Calculated properties

Ga substituting for Al at the Σ9 (221)[1-10] symmetric tilt grain boundary in fcc Al (one Ga atom per 0.48 nm² of boundary, pulled along its normal at 0 K with the lateral lattice held, 80-site bicrystal 5.6 Å across at its narrowest with boundaries 14 Å apart) was studied in GGA-PBEsol (remark: not checked against measurements), where its last normal stress before it first gives way equals 8.6 GPa.